Calculated properties

* ThCrAsO (P4/nmm): r²SCAN largest atomic magnetic moment 3.37 μB, μ_0M 0.00 T, modulus of the electron spin polarization P(E_F) 0.0 %, energy of the lowest non-ferromagnetic order relative to the ferromagnetic state -515 meV per magnetic atom
* Ba₂Nb₃O₉ (P-3m1): r²SCAN heat of formation -3.10 eV atom⁻¹